DFT results

* tetragonal Co4IrPtPd2Si4 (I-42m): hybrid DFT (HSE06) (remark: doubtful: it includes the strain energy of another functional's geometry) ΔH_f -0.32 eV/atom
* monoclinic Al7As2Sb5 (Cm), neutral V_Al (site 7 of 7), 42-atom cell: AM05 (remark: doubtful) total magnetization of the cell 0.339 Bohr magnetons, largest on-site spin moment 0.048 Bohr magnetons
* monoclinic Pd5Ni7 (1 0 0) (C2/m), 17.5 Å film: DFT (r2SCAN) mean nearest-neighbour (NN) spacing 2.510 Å, extent of the slab's atomic coordinates along the surface normal 16.30 Å, minimum nearest-neighbour distance 2.440 Å
* trigonal Mg6Ir2Ag (P-3m1): MACE-MPA-0 (machine-learned potential) average volume per atom 17.4 Å3/atom